MoOs8Ir in Amm2 by r2SCAN meta-GGA => shear modulus G 256 GPa, Young's modulus of elasticity 635 GPa
Rb2B4O7 (rubidium tetraborate) in P-1 by r2SCAN meta-GGA => shear modulus G 24 GPa, Young's modulus of elasticity 61 GPa
CaLaThB3N6 in P-1 by r2SCAN+rVV10 => shear modulus G 64 GPa, Young's modulus of elasticity 167 GPa
KVO3 (potassium metavanadate) in Pbcm by r2SCAN meta-GGA => shear modulus G 11 GPa, Young's modulus of elasticity 31 GPa
LiBePO4 (lithium beryllium phosphate) in R3 by r2SCAN meta-GGA => shear modulus G 62 GPa, Young's modulus of elasticity 156 GPa
CaCl2F8 in I422 by r2SCAN meta-GGA => shear modulus G 16 GPa, Young's modulus of elasticity 43 GPa
NbVMn6 in P4/mmm by r2SCAN meta-GGA => shear modulus G 63 GPa, Young's modulus of elasticity 153 GPa
Fe3Rh4Cd in Im-3m by r2SCAN meta-GGA => shear modulus G 92 GPa, Young's modulus of elasticity 239 GPa
La5GdTh8Pu in P3m1 by r2SCAN meta-GGA => shear modulus G 27.7 GPa, Young's modulus of elasticity 66 GPa
NiAs2O4 in P42/mbc by r2SCAN+U => shear modulus G 31 GPa, Young's modulus of elasticity 81 GPa
MgMnPd2 in Pmma by r2SCAN meta-GGA => shear modulus G 48 GPa, Young's modulus of elasticity 128 GPa
V3Mn4Ga in P4/mmm by r2SCAN meta-GGA => shear modulus G 82 GPa, Young's modulus of elasticity 191 GPa